Calculated properties

Task: estimate the PBE result for HfZr2SiO8 (space group Pmm2).
Answer: reciprocal of the direction-averaged inverse hole effective mass 1.291 m_0

Q: What does optB88-vdW give for KLaZr2O6 (space group P4/mmm) (remark: doubtful)?
A: The reciprocal of the direction-averaged inverse hole effective mass is 1.686 m_0.

Task: estimate the r²SCAN result for Cs6OCl4 (space group R-3c) (+1% uniaxial strain along [0001]) (remark: doubtful).
Answer: reciprocal of the direction-averaged inverse hole effective mass 6.664 m_0

Q: What does r²SCAN give for TiO2 (space group No. 166) (remark: doubtful)?
A: The reciprocal of the direction-averaged inverse hole effective mass is 1.351 m_0.
Experiment gives TiO2 (anatase, I41/amd) a hole mass of 0.8 m_e (298 K).

Task: estimate the LDA result for SnZnO3 (space group No. 12) (+1.5% shear strain between [100] and [010]) (remark: doubtful).
Answer: reciprocal of the direction-averaged inverse hole effective mass 2.790 m_0

Q: What does r²SCAN give for cotunnite-type CaF2 (-2% uniaxial strain along [010]) (remark: doubtful)?
A: The reciprocal of the direction-averaged inverse hole effective mass is 2.297 m_0.

Task: estimate the r²SCAN result for Al4As3Sb (space group No. 8).
Answer: reciprocal of the direction-averaged inverse hole effective mass 0.301 m_0

Q: What does PBEsol give for TiSiO4 (space group P63mc) (on the lattice of SnSiO4) (remark: doubtful)?
A: The reciprocal of the direction-averaged inverse hole effective mass is 1.845 m_0.

Q: What does mBJ give for TlNaH2O2 (space group Pm) (remark: doubtful)?
A: The reciprocal of the direction-averaged inverse hole effective mass is 0.911 m_0.

Q: What does PBE give for InGaN2 (space group Cm) (+1.6% uniaxial strain along [100]) (remark: doubtful: the gap is so narrow that the bands may be inverted)?
A: The reciprocal of the direction-averaged inverse hole effective mass is 0.126 m_0.

Task: estimate the LDA result for In3ScBi2N6 (space group No. 5) (remark: doubtful).
Answer: reciprocal of the direction-averaged inverse hole effective mass 0.317 m_0

Task: estimate the PBEsol result for Si3GeO8 (space group No. 148) (+3% biaxial strain in the (0001) plane, other dimensions held).
Answer: reciprocal of the direction-averaged inverse hole effective mass 1.246 m_0, E(ε) − E(0) 25.94 meV/atom and mean in-plane normal stress in the tension-positive convention 17.10 GPa

Task: estimate the PBE result for Sn3GeO8 (space group No. 65) (-3% uniaxial strain along [001]).
Answer: reciprocal of the direction-averaged inverse hole effective mass 1.522 m_0, E(ε) − E(0) 11.11 meV/atom and applied uniaxial stress (σ > 0 for tension) -10.13 GPa

Task: estimate the PW91 result for defect chalcopyrite Ga2CdTe4 (space group No. 82) (+1% biaxial strain in the (100) plane).
Answer: reciprocal of the direction-averaged inverse hole effective mass 0.204 m_0

Task: estimate the rev-vdW-DF2 result for PtHfS4 (space group No. 10) (-1.6% uniaxial strain along [001]).
Answer: reciprocal of the direction-averaged inverse hole effective mass 0.542 m_0

Q: What does PBEsol give for Ti2ZrBa3O9 (space group No. 164) (remark: doubtful)?
A: The reciprocal of the direction-averaged inverse hole effective mass is 1.166 m_0.

Task: estimate the PBE result for HInO2 (space group No. 205) (remark: doubtful).
Answer: reciprocal of the direction-averaged inverse hole effective mass 1.758 m_0

Task: estimate the vdW-DF-cx result for SnO2 (space group No. 9) (remark: doubtful).
Answer: reciprocal of the direction-averaged inverse hole effective mass 4.292 m_0

Task: estimate the LDA result for Ga2YBN4 (space group Cm).
Answer: reciprocal of the direction-averaged inverse hole effective mass 1.402 m_0

Task: estimate the PBEsol result for Li2AgNaH8N4 (space group No. 5) (remark: doubtful).
Answer: reciprocal of the direction-averaged inverse hole effective mass 1.753 m_0

Task: estimate the LDA result for TiPbSr2O6 (space group No. 99) (+4.5% shear strain between [110] and [001]) (remark: doubtful: it relaxed to a cell whose proportions differ from the given one's by over 8%).
Answer: reciprocal of the direction-averaged inverse hole effective mass 1.469 m_0, E(ε) − E(0) 4.669 meV/atom and shearing stress 2.451 GPa

Q: What does MS2 give for Mg6SeSTe4 (space group No. 21) (remark: doubtful)?
A: The reciprocal of the direction-averaged inverse hole effective mass is 0.523 m_0.

Task: estimate the PBEsol result for InScO3 (space group No. 155) (remark: doubtful).
Answer: reciprocal of the direction-averaged inverse hole effective mass 1.375 m_0

Task: estimate the r2SCAN+D3(BJ) result for CaPb2I6 (space group No. 156) (+1.5% biaxial strain in the (0001) plane, other dimensions held).
Answer: reciprocal of the direction-averaged inverse hole effective mass 1.064 m_0

Q: What does PBE give for Sc6InAlN8 (space group Pmmm) (+1.5% uniaxial strain along [100])?
A: The reciprocal of the direction-averaged inverse hole effective mass is 0.364 m_0, the E(ε) − E(0) is 2.679 meV/atom and the applied uniaxial stress (σ > 0 for tension) is 5.121 GPa.

Q: What does LDA give for AlScSi2O7 (space group No. 5)?
A: The reciprocal of the direction-averaged inverse hole effective mass is 2.557 m_0.

Task: estimate the PBE result for SnSiO4 (space group P21) (+1% biaxial strain in the (001) plane) (remark: doubtful).
Answer: reciprocal of the direction-averaged inverse hole effective mass 4.322 m_0

Task: estimate the rSCAN result for TiZrHfS6 (space group No. 146).
Answer: reciprocal of the direction-averaged inverse hole effective mass 0.552 m_0

Q: What does PBE give for MgCd3Zn2S6 (space group P3m1)?
A: The reciprocal of the direction-averaged inverse hole effective mass is 0.486 m_0.

Q: What does r²SCAN give for Na2TaNbS6 (space group R3)?
A: The reciprocal of the direction-averaged inverse hole effective mass is 0.977 m_0.

Q: What does r²SCAN give for SnWO4 (space group No. 52) (+2.4% biaxial strain in the (010) plane) (remark: doubtful)?
A: The reciprocal of the direction-averaged inverse hole effective mass is 2.667 m_0.

Task: estimate the RPBE result for cubic Cs3Sb (space group Fm-3m) (-2.4% uniaxial strain along [110]) (remark: doubtful).
Answer: reciprocal of the direction-averaged inverse hole effective mass 0.711 m_0